First-principles data

Task: estimate the r2SCAN meta-GGA result for interstitial In in amorphous Si3N4 (charge +3, mean over cells' lowest sites) (remark: a learned potential made the glass; the guest binds to a flaw of the glass in some cells).
Answer: q_Bader(In) 1.70 e and total magnetization 0 Bohr magnetons

Q: What does r2SCAN meta-GGA give for Hf_Ga in CuAu-type In0.5Ga0.5As (In and Ga in alternate (001) planes (the real alloy is mostly random), charge +1, atom: In with 4 As at 2.62 to 2.66 Å, 4.2 Å from the defect)?
A: The ground-state Bader charge of In is 0.71 e and the shift in the QTAIM atomic charge of In from its value in the defect-free crystal is 0.00 e.

Task: estimate the r2SCAN meta-GGA result for one additional In atom in a low-density amorphous SiO2 network (charge +2, mean over cells' lowest sites) (remark: the glass is a bond-switching model).
Answer: q_Bader(In) 1.48 e and total magnetization 1 Bohr magnetons

Q: What does r2SCAN (VASP) give for In on Ge's site at the extrinsic stacking fault on (111) in Ge (Fd-3m) (charge -1)?
A: The net atomic charge of In from Bader analysis, site nearest the fault plane is 0.4 e, the d_min(In–Ge) at the site closest to the fault plane is 2.557 angstrom, the off-center displacement of In at the site closest to the fault plane is 0.01 angstrom, the Bader charge on In in the bulk-like region far from the fault is 0.4 e, the shortest In–Ge bond length far from the fault is 2.559 angstrom and the In off-site displacement (far from the fault plane) is 0.00 angstrom.

Task: estimate the r2SCAN meta-GGA result for the Ga_In–V_In complex in c-In2O3 (charge -3, on the In site with 6 O at 2.18 Å and the In site with 6 O at 2.13 to 2.23 Å).
Answer: Bader atomic charge at a single In site (distance to defect centre: 4.5 Å) 1.94 e

Task: estimate the r2SCAN on r2SCAN+rVV10 geometries result for a surface In atom (bonded to 4 O, and to Cl of the adsorbate; 1.0 Å below the adsorbate-free surface's top heavy atom) beside intact adsorbed InCl3 on bare a-InGaZnO4 (coverage 0.86 per nm²) (remark: one small patch, and a learned potential made the glass).
Answer: ground-state Bader charge of In 1.84 e and net Bader charge of the core-ionized indium atom, core-hole charge included 2.26 e

Task: estimate the r2SCAN+rVV10 result for lone indium atom on a free-standing one-layer 1T-PtSe2 membrane with one missing Se atom in the top face (where it lands from below).
Answer: q_Bader(In) 0.64 e, Hirshfeld spin moment of In 0.00 Bohr magnetons, total magnetization 1 Bohr magnetons, shortest In–Se interatomic distance 2.93 angstrom and shortest In–Pt interatomic distance 3.20 angstrom

Task: estimate the r2SCAN on r2SCAN+rVV10 geometries result for an In atom (bonded to 3 C, and to O of the surface) of intact adsorbed InMe3 on TiN(111), with a full layer of O in the places of the next N, and H on one O in three (coverage 1.08 per nm²) (remark: an idealized termination).
Answer: ground-state Bader charge of In 1.31 e

Task: estimate the r2SCAN meta-GGA result for an interstitial In atom in porous organosilicate glass (SiCOH) with two methyls per three Si atoms (charge +1, mean over cells) (remark: the glass is a bond-switching model).
Answer: Q_Bader(In) at the initial minimum of the migration path 0.88 e, M_tot at the migration IS 0 Bohr magnetons, d_NN(In) in the initial state of migration 2.65 angstrom and strain energy of the glass in the initial state of migration 0.43 eV

Q: What does r2SCAN on r2SCAN+rVV10 geometries give for a surface In atom (bonded to 3 P, and to O of the adsorbate; 0.5 Å below the adsorbate-free surface's top heavy atom) beside intact adsorbed acetic acid on bare (110) face of InP (coverage 0.68 per nm²)?
A: The ground-state Bader charge of In is 1.03 e and the net Bader charge of the core-ionized indium atom, core-hole charge included is 1.21 e.

Q: What does r2SCAN meta-GGA give for In on B's site at the coherent twin boundary on (111) in cubic BN (F-43m) (a rotation twin, charge 0)?
A: The net atomic charge of In from Bader analysis, site nearest the fault plane is 1.68 e, the nearest-neighbor distance of In on the site nearest the fault plane is 1.91 angstrom, the Bader charge on In in the bulk-like region far from the fault is 1.68 e, the shortest bond length of In in the bulk-like region away from the fault is 1.913 angstrom and the V_rel (far from the fault) is 15.9 Å³.

Q: What does r2SCAN+rVV10 give for In/1H-WSe2 free-standing monolayer with two adjacent top-face Se monovacancies (one In atom) (where it lands from above)?
A: The q_Bader(In) is 0.46 e, the Hirshfeld spin moment of In is 0.05 Bohr magnetons, the total magnetization is 1 Bohr magnetons and the shortest In–W interatomic distance is 3.27 angstrom.

Task: estimate the r2SCAN meta-GGA result for a single In interstitial in amorphous sp² BN (charge +1, mean over cells) (remark: the glass is a bond-switching model).
Answer: Q_Bader(In) at the initial minimum of the migration path 0.78 e, M_tot at the migration IS 0 Bohr magnetons, d_NN(In) in the initial state of migration 2.53 angstrom and strain energy of the glass in the initial state of migration -1.71 eV

Task: estimate the r2SCAN meta-GGA result for In on Zn's site at the coherent twin boundary on (111) in ZnSe (F-43m) (a rotation twin, charge +1).
Answer: net atomic charge of In from Bader analysis, site nearest the fault plane 1.16 e, nearest-neighbor distance of In on the site nearest the fault plane 2.591 angstrom, Bader charge on In in the bulk-like region far from the fault 1.16 e and shortest bond length of In in the bulk-like region away from the fault 2.589 angstrom

Q: What does r2SCAN meta-GGA give for cleavage through a sheet of In on Si sites in the (111) plane of cubic Si (Fd-3m) (1.95 In per nm² or 1 per 4 primitive cells of the plane, neutral cell, cut between atomic planes 2.36 Å apart, with In in the crystal before cleaving)?
A: The In Bader charge is 0.24 e, the d_min(In-Si) is 2.509 angstrom and the elongation along the sheet normal is 0.16 angstrom.

Q: What does r2SCAN+rVV10 give for lone In adatom on a suspended h-BN sheet, one layer thick, with one SW defect (where it lands from above) (remark: the atom heals the defect)?
A: The q_Bader(In) is 0.06 e, the Hirshfeld spin moment of In is 0.81 Bohr magnetons, the total magnetization is 1 Bohr magnetons, the shortest In–N interatomic distance is 2.98 angstrom and the shortest In–B interatomic distance is 3.27 angstrom.

Q: What does r2SCAN meta-GGA give for In on Ga's site at the coherent twin boundary on (111) in cubic GaSb (F-43m) (a rotation twin, charge 0)?
A: The net atomic charge of In from Bader analysis, site nearest the fault plane is 0.50 e, the nearest-neighbor distance of In on the site nearest the fault plane is 2.791 angstrom, the Bader charge on In in the bulk-like region far from the fault is 0.50 e, the shortest bond length of In in the bulk-like region away from the fault is 2.788 angstrom and the V_rel (far from the fault) is 12.0 Å³.

Q: What does r2SCAN+rVV10 give for one In atom on a free-standing trigonal-prismatic (1H) MoSe2 monolayer missing one Se atom from its upper face (where it lands from above)?
A: The q_Bader(In) is 0.46 e, the Hirshfeld spin moment of In is 0.03 Bohr magnetons, the total magnetization is 1 Bohr magnetons and the shortest In–Mo interatomic distance is 3.34 angstrom.

Q: What does r2SCAN on r2SCAN+rVV10 geometries give for an In atom (in C2H6In; bonded to 2 C, and to 2 O of the surface) of the adsorbed product of the step O-H* + InMe3 → O-InMe2* + CH4 on SiO2(101) (α-cristobalite, single SiOH: 4.9 nm⁻²) (coverage 0.61 per nm²) (remark: the product may have lower forms)?
A: The ground-state Bader charge of In is 1.41 e, the net Bader charge of the core-ionized indium atom, core-hole charge included is 1.82 e and the Bader electron gain ΔN of the adsorbate in response to core ionization (overestimates the transferred charge) is 0.18.

Task: estimate the rev-vdW-DF2 result for one In atom on a free-standing trigonal-prismatic (1H) TaS2 monolayer missing one S atom from its upper face (where it lands from below).
Answer: q_Bader(In) 0.70 e, Hirshfeld spin moment of In 0.00 Bohr magnetons, total magnetization 0 Bohr magnetons, shortest In–S interatomic distance 2.87 angstrom and shortest In–Ta interatomic distance 3.62 angstrom

Task: estimate the r2SCAN+rVV10 result for a lone In atom on free-standing graphene with a six-atom hole made by deleting a single ring (where it lands).
Answer: q_Bader(In) 1.13 e, Hirshfeld spin moment of In 0.12 Bohr magnetons, total magnetization 1 Bohr magnetons and shortest In–C interatomic distance 2.10 angstrom

Task: estimate the r2SCAN meta-GGA result for an extra In atom in amorphous TaN (relaxed from the largest voids, mean over sites) (remark: a learned potential made the glass).
Answer: Bader charge of In at its equilibrium site 0.27 e, QTAIM atomic volume of In at the equilibrium position 19.5 Å³, on-site magnetic moment of indium in its relaxed configuration 0.0 Bohr magnetons and shortest In–X distance (X = any atom), relaxed geometry 2.26 angstrom

Q: What does r2SCAN on r2SCAN+rVV10 geometries give for an In atom (in C2H6In; bonded to 2 C, and to 2 O of the surface) of the adsorbed product of the step O-H* + InMe3 → O-InMe2* + CH4 on hydroxylated alpha-phase Al2O3 (0001) with 15.3 × 10¹⁴ bridging OH groups per cm² (coverage 0.73 per nm²) (remark: the product may have lower forms)?
A: The ground-state Bader charge of In is 1.48 e, the net Bader charge of the core-ionized indium atom, core-hole charge included is 1.87 e and the Bader electron gain ΔN of the adsorbate in response to core ionization (overestimates the transferred charge) is 0.23.

Task: estimate the r2SCAN meta-GGA result for In migration by the interstitial mechanism in TiSi2 (Fddd) (axes a < b < c).
Answer: net atomic charge of In from Bader analysis, lowest-energy state -0.04 e, magnetic moment of In in the lowest-energy state 0.0 Bohr magnetons, relaxation volume Ω_rel of the lowest-energy state 28.2 Å³, shortest In-Si distance in the lowest-energy state 2.63 angstrom and shortest In-Ti distance in the lowest-energy state 2.70 angstrom